Computed values

compound & space group & system & functional & remark & result \\
\hline
C2H18N8O8P2 & P-1 & holes & r2SCAN + SOC & - & Seebeck coefficient at 300 K and a carrier concentration of 1e+18 cm⁻³ 666 μV/K; Seebeck coefficient at 300 K and a carrier concentration of 1e+19 cm⁻³ 467 μV/K; Seebeck coefficient at 300 K and a carrier concentration of 1e+20 cm⁻³ 270 μV/K; Seebeck coefficient at 300 K and a carrier concentration of 1e+21 cm⁻³ 86 μV/K \\
ZnBeSe$_2$ & #33 & p-type carriers & r2SCAN + SOC & - & Seebeck coefficient at 300 K and a carrier concentration of 1e+18 cm⁻³ 454 μV/K; Seebeck coefficient at 300 K and a carrier concentration of 1e+19 cm⁻³ 266 μV/K; Seebeck coefficient at 300 K and a carrier concentration of 1e+20 cm⁻³ 127 μV/K; Seebeck coefficient at 300 K and a carrier concentration of 1e+21 cm⁻³ 38 μV/K \\
Sr$_2$SnS$_4$ & #40 & p-type carriers & r2SCAN + SOC & - & Seebeck coefficient at 300 K and a carrier concentration of 1e+18 cm⁻³ 675 μV/K; Seebeck coefficient at 300 K and a carrier concentration of 1e+19 cm⁻³ 477 μV/K; Seebeck coefficient at 300 K and a carrier concentration of 1e+20 cm⁻³ 282 μV/K; Seebeck coefficient at 300 K and a carrier concentration of 1e+21 cm⁻³ 101 μV/K \\
Sr$_8$PtSi$_2$O$_{14}$ & #5 & electrons as charge carriers & HSE06 + SOC & - & Seebeck coefficient at 300 K and a carrier concentration of 1e+18 cm⁻³ -685 μV/K; Seebeck coefficient at 300 K and a carrier concentration of 1e+19 cm⁻³ -487 μV/K; Seebeck coefficient at 300 K and a carrier concentration of 1e+20 cm⁻³ -289 μV/K; Seebeck coefficient at 300 K and a carrier concentration of 1e+21 cm⁻³ -92 μV/K \\
CuAl(SO$_4$)$_2$ & #12 & electrons as charge carriers & r2SCAN + SOC & - & Seebeck coefficient at 300 K and a carrier concentration of 1e+18 cm⁻³ -438 μV/K; Seebeck coefficient at 300 K and a carrier concentration of 1e+19 cm⁻³ -245 μV/K; Seebeck coefficient at 300 K and a carrier concentration of 1e+20 cm⁻³ -87 μV/K; Seebeck coefficient at 300 K and a carrier concentration of 1e+21 cm⁻³ -19 μV/K \\
CsCl-type rubidium bromide & - & p-type carriers & r2SCAN + SOC & - & Seebeck coefficient at 300 K and a carrier concentration of 1e+18 cm⁻³ 745 μV/K; Seebeck coefficient at 300 K and a carrier concentration of 1e+19 cm⁻³ 547 μV/K; Seebeck coefficient at 300 K and a carrier concentration of 1e+20 cm⁻³ 352 μV/K; Seebeck coefficient at 300 K and a carrier concentration of 1e+21 cm⁻³ 177 μV/K \\
ZrPtSi & #62 & p-type carriers & r2SCAN + SOC & The undoped crystal's own electrons and holes change the coefficient by 10 μV/K or more up to 10²¹ per cm³ at 300 K, up to 10²¹ at 600 K and up to 10²¹ at 900 K, and the second set's often at heavier doping and lower temperature too. Those values, of which some even have their sign reversed, hang on the overlap, and on giving electrons and holes the same relaxation time. HSE06 gives these bands no gap & Seebeck coefficient at 300 K and a carrier concentration of 1e+18 cm⁻³ -14 μV/K; Seebeck coefficient at 300 K and a carrier concentration of 1e+19 cm⁻³ -13 μV/K; Seebeck coefficient at 300 K and a carrier concentration of 1e+20 cm⁻³ 3 μV/K; Seebeck coefficient at 300 K and a carrier concentration of 1e+21 cm⁻³ 53 μV/K \\
SmMgGa & P-62m & electrons & r2SCAN + SOC & The undoped crystal's own electrons and holes change the coefficient by 10 μV/K or more up to 10²¹ per cm³ at 300 K, up to 10²¹ at 600 K and up to 10²¹ at 900 K, and the second set's often at heavier doping and lower temperature too. Those values hang on the overlap, and on giving electrons and holes the same relaxation time. r2SCAN can close a real gap. In the DFT code and without spin-orbit coupling, HSE06 gives these bands no gap & Seebeck coefficient at 300 K and a carrier concentration of 1e+18 cm⁻³ -26 μV/K; Seebeck coefficient at 300 K and a carrier concentration of 1e+19 cm⁻³ -27 μV/K; Seebeck coefficient at 300 K and a carrier concentration of 1e+20 cm⁻³ -29 μV/K; Seebeck coefficient at 300 K and a carrier concentration of 1e+21 cm⁻³ -36 μV/K \\
gallium orthoarsenate & #20 & electrons as charge carriers & r2SCAN + SOC & - & Seebeck coefficient at 300 K and a carrier concentration of 1e+18 cm⁻³ -394 μV/K; Seebeck coefficient at 300 K and a carrier concentration of 1e+19 cm⁻³ -205 μV/K; Seebeck coefficient at 300 K and a carrier concentration of 1e+20 cm⁻³ -64 μV/K \\
Ca3ZnGe5O14 & P321 & holes & HSE06 + SOC & The holes are so heavy that they may hop rather than move in bands, which the calculation assumes & Seebeck coefficient at 300 K and a carrier concentration of 1e+18 cm⁻³ 777 μV/K; Seebeck coefficient at 300 K and a carrier concentration of 1e+19 cm⁻³ 579 μV/K; Seebeck coefficient at 300 K and a carrier concentration of 1e+20 cm⁻³ 380 μV/K; Seebeck coefficient at 300 K and a carrier concentration of 1e+21 cm⁻³ 175 μV/K \\
BaIn2Se2S2 & Cccm & electrons & r2SCAN + SOC & - & Seebeck coefficient at 300 K and a carrier concentration of 1e+18 cm⁻³ -370 μV/K; Seebeck coefficient at 300 K and a carrier concentration of 1e+19 cm⁻³ -200 μV/K; Seebeck coefficient at 300 K and a carrier concentration of 1e+20 cm⁻³ -116 μV/K; Seebeck coefficient at 300 K and a carrier concentration of 1e+21 cm⁻³ -24 μV/K \\
Li$_3$VO$_4$·8H$_2$O & #1 & p-type carriers & HSE06 + SOC & The holes are so heavy that they may hop rather than move in bands, which the calculation assumes & Seebeck coefficient at 300 K and a carrier concentration of 1e+18 cm⁻³ 770 μV/K; Seebeck coefficient at 300 K and a carrier concentration of 1e+19 cm⁻³ 572 μV/K; Seebeck coefficient at 300 K and a carrier concentration of 1e+20 cm⁻³ 374 μV/K; Seebeck coefficient at 300 K and a carrier concentration of 1e+21 cm⁻³ 179 μV/K \\